Computed values

Compound; Space group; Case; Functional; Result; measured
2H-gallium arsenide; -; Sn_Ga; r2SCAN with HSE06 band edges; "transition level above valence band (+1/0) 1.34 eV; transition level below conduction band (+1/0) 0.01 eV"; GaAs (zincblende, F-43m): defect level below the conduction band = 0.006 eV (for Sn, donor)
(10-11)-oriented Nb2NiAl3 surface; P63/mmc; outermost layer half a plane of Ni, subsurface 2 Al; r2SCAN meta-GGA; outer atoms move out from slab middle (Ni) -0.39 Å; -
TlRe3Se4Cl2; P-1; H_i; HSE06 hybrid DFT; "transition level above valence band (+1/-1) 1.41 eV; transition level below conduction band (+1/-1) 0.78 eV"; -
SrGa2As2; P2/m; Si_As, 2m site at (0.45, 0, 0.25); HSE06 hybrid DFT; "transition level above valence band (0/-1) 0.01 eV; transition level below conduction band (0/-1) 0.81 eV"; -